crystal & space group & case & method & result \\
\hline
Sr2MnPt4Sb3 & P-4m2 & - & r²SCAN & volume 22 Å³ per atom \\
AgAuSn3 & C2/c & - & r²SCAN & volume 24 Å³ per atom \\
Ta2NbAl2 & P4/mbm & - & r²SCAN & bare conduction-electron plasma energy Ep 3.69 eV; unscreened plasma energy (minimum over polarisation directions) 2.94 eV; energy of the lowest plasmon mode 19.33 eV; fraction of incident sunlight absorbed by an opaque specimen 46 %; daylight transmission at 10 nm thickness 23 %; bandwidth of hyperbolic dispersion 0.00 eV \\
K2TbScTe4 & P2/m & - & r2SCAN+rVV10 & m*_DOS (electrons) 1.4 m₀; conduction band effective density of states Nc at 300 K 4e+19 cm^-3; energy separation to the next conduction band 0.02 eV; mh* 0.47 m₀; hole DOS effective mass 0.85 m₀; effective density of states in the valence band at 300 K 2e+19 cm^-3 \\
A-site-ordered perovskite strontium copper titanate & - & - & r2SCAN+U & η of the EFG at Ti 0.00; Ti quadrupolar coupling constant CQ (absolute value) 1.47 MHz; highest Ti NQR frequency 0.315 MHz; O-site Vzz -3.70 ×10²¹ V/m²; η of the EFG at O 0.62; O quadrupolar coupling constant CQ (absolute value) 2.29 MHz \\
Ag2Au6Sn & C2/m & - & r²SCAN & NN Ag–Au separation 2.85 Å; first-neighbor distance r(Au–Au) 2.88 Å; NN Au–Sn separation 2.92 Å \\
NiRh2Zn & I-4m2 & - & r²SCAN & Zn quadrupolar coupling constant CQ (absolute value) 4.63 MHz; highest Zn NQR frequency 1.39 MHz \\
Sc2Mn3Ru & C2/m & - & r²SCAN & density of states at the Fermi energy 0.65 per eV per atom \\
RaSeS2 & P-421m & - & r2SCAN+rVV10 & number of 4p electrons per selenium atom in filled states 4.1; number of 3p electrons per sulfur atom in filled states 4.8; sulfur 3p band centre (filled states only, valence band top at zero) -2.36 eV \\
K3InCl6 & P21/c & - & r2SCAN+rVV10 & modulus of rigidity (G) 9.9 GPa; Young modulus 25.7 GPa; Poisson's ratio 0.30; ρ 2.68 g/cm3; bulk modulus of elasticity 21.5 GPa; universal elastic anisotropy (AU) 0.18 \\
Ca3SbP & C2/m & - & r2SCAN+rVV10 & m*_DOS (electrons) 1.9 m₀; conduction band effective density of states Nc at 300 K 6.3e+19 cm^-3; energy separation to the next conduction band 0.29 eV; mh* 0.36 m₀; hole DOS effective mass 0.42 m₀; effective density of states in the valence band at 300 K 6.8e+18 cm^-3 \\
Sn4SbTe5 & I4/m & 121Sb Mössbauer parameters & r2SCAN+rVV10 & antimony isomer shift referenced to InSb -5.15 mm/s; eQV_zz(Sb) 7.35 mm/s; Sb-site Vzz -16.8 ×10²¹ V/m²; η of the EFG at Sb 0.00 \\
RbKZnF4 & I4mm & - & r²SCAN & calculated lowest direct bandgap 6.44 eV \\
K2ReCl4F2 & I4/mmm & - & HSE & calculated energy band gap 2.8 eV \\
ScRuCu2 & P4/mmm & - & r²SCAN & magnetization M 0.1 μB per atom \\
ThNiSnH2 & P63/mmc & - & r²SCAN & formation energy per atom -0.6 eV/atom \\
Na2CaV4O12 & P4/nbm & - & r²SCAN & volume 14 Å³ per atom \\
VNi9Ge2 & P4/mmm & - & r²SCAN & first-neighbor distance r(Ni–Ni) 2.46 Å; NN V–Ni separation 2.46 Å; NN Ni–Ge separation 2.48 Å \\
CaAg3Rh4O12 & Im-3 & - & r²SCAN & calculated energy band gap 0.0 eV \\
Sc4Ni3Cu & P4/mmm & - & r²SCAN & NN Sc–Ni separation 2.72 Å; NN Sc–Cu separation 2.79 Å \\
UAu2Si2 & I4/mmm & - & r²SCAN & Si-site Vzz 1.35 ×10²¹ V/m²; η of the EFG at Si 0.00 \\
Mn5W(PO4)6 & P1 & - & r2SCAN+U & calculated direct-gap volume deformation potential aV -1.13 eV; d ln M/d ln V 0.09; bulk modulus of elasticity 96.0 GPa \\
BaAuSn4 & Cmcm & - & r²SCAN & unscreened plasma frequency 4.38 eV; √⟨v_F²⟩ 6.78 ×10⁵ m/s; ρλ 18.8 ×10⁻¹⁶ Ω m²; smallest principal plasma frequency 2.52 eV; largest intraband plasma frequency 5.25 eV; figure of merit ρλ along the optimal transport axis 13.6 ×10⁻¹⁶ Ω m² \\
MnGaSi & I4/mmm & - & r²SCAN & real part of the dielectric function at 633 nm 14; optical dielectric constant (imaginary part, 633 nm) 7.3 \\